{"compound": "AlGa2Ru2", "space_group": "I4/mmm", "system": "(001) surface, slab: large", "method": "r2SCAN", "ΔE_CO* (r2SCAN) [eV]": -0.39}